Computed values

Ga2CuPd (Fm-3m, No. 225); DFT (LDA); D(E) averaged from about 0.2 eV below to about 0.2 eV above EF: 0.215 states/eV per atom; average Fermi velocity: 11.55 10⁵ m/s
Sc6Au4AlIn (I4/mmm); vdW-DF3-opt2; formation energy: -0.7 eV/atom
4H-tin disulfide; MS-PBEl (remark: doubtful: it includes the strain energy of another functional's geometry); formation energy: -0.3 eV/atom; vs measured: SnS2 (P-3m1): formation enthalpy = -167 kJ/mol (298 K)
lanthanum niobate (I4_1/a, No. 88), -0.8% biaxial strain parallel to (001); DFT-r2SCAN; εs: 17; vs measured: unstrained LaNbO4 (phase not stated): static permittivity = 19.3 (ceramic, sintered at 1250 C)
Sr4SbBr5 (C2/m, No. 12); DFT-PBEsol; formation energy: -2.0 eV/atom
Mg3La3Sc3CdIn2 (Imm2); SG4; cell volume per atom: 26 Å^3/atom
SnSeTe (P-3m1, No. 164), -3% biaxial strain parallel to (0001); rVV10; cell volume per atom: 30 Å^3/atom
HgSc2SeTe3 (P1); DFT-r2SCAN; εs: 14